Computed values

formula, symmetry, case, measured, method, result
Ba2ZnO3, C2/c, -, -, r²SCAN, bulk modulus 83 GPa
ZrW2O8, C2/c, -, "ZrW2O8 (cubic, P213): bulk modulus = 72.5 GPa", r²SCAN, bulk modulus 99 GPa
Sc2InS, P63/mmc, spin-orbit: if heavy, -, r²SCAN, "phonon-limited resistivity at 300 K along the best direction in r2SCAN, with any correction for spin-orbit coupling 29.97 μΩ cm; ratio of the highest to the lowest resistivity by direction in r2SCAN, with any correction for spin-orbit coupling 2.17; phonon-limited resistivity at 77 K by Ziman's formula in r2SCAN, with any correction for spin-orbit coupling 6.25 μΩ cm; rise of the phonon-limited resistivity with temperature at 300 K in r2SCAN, with any correction for spin-orbit coupling 0.363 % per K; Drude lifetime of the electrons at 300 K in r2SCAN, with any correction for spin-orbit coupling 11.4 fs; plasma energy in r2SCAN, with any correction for spin-orbit coupling 3.42 eV"
Cs2SnP2, Ibam, -, -, HSEsol, net moment 0.00 μB/atom
Si2S3, Pnma, -, -, "full matrix elements in PBEsol, on HSE06's bands", hole mobility from full matrix elements 59 cm²/(V s)
Hg3TiS2F6, P-3m1, -, -, r2SCAN+U+rVV10, density 6.24 g/cm³; energy above competing phases 53 meV/atom
AuAlS2, R-3m, (01-12) surface, -, r²SCAN, surface energy 0.39 J/m2
InAlN2, Pmc21, -, -, Boltzmann equation in r2SCAN, "share of the lattice thermal conductivity that is tunnelling between modes at 300 K by the Boltzmann equation in r2SCAN 0.08 %; ratio of the best direction's lattice thermal conductivity to the worst's at 300 K by the Boltzmann equation in r2SCAN 1.56; lattice thermal conductivity in its worst direction at 300 K by the Boltzmann equation in r2SCAN 62.57 W/(m K); mean width of the phonons, as a share of their frequency, at 300 K by the Boltzmann equation in r2SCAN 0.38 %; mean lattice thermal conductivity in r2SCAN at 300 K 75.29 W/(m K)"